Computed values

Task: estimate the HSE06 ΔSCF on r2SCAN+rVV10 geometries result for a surface C atom (bonded to H and 3 C; 0.1 Å above the adsorbate-free surface's top heavy atom) beside reacted acetylacetone (enol) (split into C5H7O2 (on C) and H (on C)) on bare diamond(100), with symmetric dimers (2×1) (coverage 0.99 per nm²) (remark: other products may be lower).
Answer: binding energy E_b of the carbon 1s level with respect to the vacuum level of the surface without adsorbates (calibrated to one measured line) 290.24 eV and C 1s core-level shift with respect to the substrate line -0.76 eV

Task: estimate the HSEsol result for a complex of a boron-for-silicon substitution and a phosphorus-for-silicon substitution in zircon-type HfSiO4 (ground-state configuration in each charge state) (remark: the pair may not be bound; not checked against measurements).
Answer: lowest principal elastic dipole moment at charge -2 and E_F = E_v (positive sign: defect expands the lattice) -3.7 eV, intermediate principal double-force moment of the defect (elastic dipole, positive = expansive), charge -2, Fermi level at the top of the valence band -2.5 eV and P_max(q = -2, E_F = E_VBM), largest eigenvalue of the elastic dipole tensor (positive = expansion) 1.0 eV

Task: estimate the r2SCAN+rVV10 result for the reaction TiCl4 → TiCl3* + Cl* (dissociative adsorption) on bare monoclinic HfO2(-111) (1.31 nm² cell).
Answer: TS bond length of the new Ti-O bond 2.11 Å, TS bond length of the new Cl-Hf bond 2.50 Å and saddle-point distance R(Ti···Cl) of the bond broken in the reaction 3.58 Å

Q: What does DD-RSH-CAM give for a manganese-for-zirconium substitution in ordered Hf0.5Zr0.5O2 in Cmmm?
A: The nearest-neighbour distance d_NN of Mn (neighbour: O), charge +3 is 1.82 Å, the off-centre displacement of the Mn atom at charge +3 is 0.10 Å, the nearest-neighbour distance d_NN of Mn (neighbour: O), charge +2 is 1.91 Å, the off-centre displacement of the Mn atom at charge +2 is 0.00 Å, the nearest-neighbour distance d_NN of Mn (neighbour: O), charge +1 is 1.85 Å and the off-centre displacement of the Mn atom at charge +1 is 0.14 Å.

Q: What does r2SCAN+rVV10 give for the band of the O-H stretch of weakly hydrogen-bonded OH bonded to Si (mixed with the O-H stretch of OH bonded to Si; the higher in wavenumber of 2 such; one mode per cell) at the reacting site after the step O-SiMe3* + AlMe3 → O-AlMe2* + SiMe4 (earlier: SiMe3(NMe2) binds at O-H and loses NMe2 as HNMe2) on (101) surface of α-cristobalite SiO2 with 4.9 Q³ silanols/nm² (supercell cross-section 1.6 nm²) (remark: such values missed their lab check in r2SCAN+rVV10; the product may have lower forms; rough for a hydrogen-bonded group)?
A: The ν_anh (Morse estimate) is 3587 1/cm.

Q: What does GGA-PBEsol give for Ru24W36N40 with an amorphous structure (liquid-quenched) (remark: a learned potential made the glass)?
A: The mass density ρ is 13.0 g cm⁻³.

Q: What does B3LYP-D4/C-PCM with no outer waters give for [Co(C5H7O2)2(H2O)2](aq) (octahedral, quartet, ligand bound by 4 carbonyl O; ligand, in any protonation state: acetylacetonate)?
A: The shortest bond length from Co to the ligand's carbonyl O is 2.042 Å, the longest bond length from Co to the ligand's carbonyl O is 2.064 Å, the shortest Co–OH2 bond length is 2.193 Å and the longest Co–water bond distance is 2.204 Å.

Task: estimate the r2SCAN ΔSCF on r2SCAN+rVV10 geometries result for an O atom (bonded to Mo, and to Ta of the surface) of intact adsorbed MoO2Cl2 on a-Ta2O5 (4.7 OH/nm²) (areal coverage of 0.79 per square nanometer) (remark: not checked against measurements; one small patch, and a learned potential made the glass; the surface is metastable, as it has a lower form).
Answer: E_B(O 1s) − E_B(O 1s, O bonded to Mo in MoO2Cl2 gas) -2.75 eV, O 1s BE shift, initial-state part (reference: O bonded to Mo in gas-phase MoO2Cl2) -1.15 eV and electronic relaxation part of the oxygen 1s XPS shift, referenced to O attached to Mo in MoO2Cl2 vapour -1.60 eV

Q: What does PBEsol on rescaled r2SCAN geometries give for a freestanding 0.68-nm-thick (112)-oriented thin film of tetragonal NbAs in I41md (6 atomic planes, different top and bottom terminations (top: Nb), ordered array of 3.2 H adatoms per nm² on the upper surface) (remark: not checked against measurements)?
A: The E_ads per H atom (vs. ½ H2, negative = exothermic, ZPE excluded) is -1.07 eV.

Task: estimate the r2SCAN-D4/SMD//B3LYP-D4 result for scission of the Ge-H bond of GeH3-H by HF with H3O⁺ in water (reactants plus 3 explicit H2O, preformed etchant complex conc. 1 M, direct non-adduct route) (remark: this method missed its lab check; ωB97M-V's barriers for Ge and SiGe are far above those from measured etch rates).
Answer: Gibbs energy of activation at 25 °C taken as the largest increase from the reactants or any preceding minimum 119.9 kJ mol⁻¹ and base-10 logarithm of the per-bond Eyring rate in s⁻¹ at 25 °C and a pre-associated etchant concentration of 1 mol L⁻¹ -8.2

Task: estimate the PBEsol ΔSCF on r2SCAN+rVV10 geometries result for a surface Al atom (bonded to 3 N, and to Br of the adsorbate; 1.8 Å below the adsorbate-free surface's top heavy atom) beside intact adsorbed HBr on AlN (0001) face with adsorbed fluorine (F/top-layer Al atomic ratio = 0.75) (areal coverage of 1.00 per square nanometer) (remark: its lab check passed, but had no case like this; the slab has an unscreened polarization field; the slab's own field lowers the top's lines by roughly 0.55 eV against the substrate's; its calibration, in a metal, may not carry over; at best metastable, as a reacted form is lower; a bond of the surface opens).
Answer: binding energy E_b of the aluminum 2p3/2 level with respect to the vacuum level of the surface without adsorbates (calibrated to one measured line) 80.14 eV

Task: estimate the optB88-vdW//rev-vdW-DF2 result for IrH(PF3)4* decomposition to IrH(PF3)3* + PF3* on an Si-terminated IrSi(011) slab with axes labelled so that b < a < c (remark: the same calculation in rev-vdW-DF2 missed its lab check).
Answer: reaction barrier measured from the adsorbed reactant 0.36 eV and transition-state energy relative to the gas-phase reactant -0.82 eV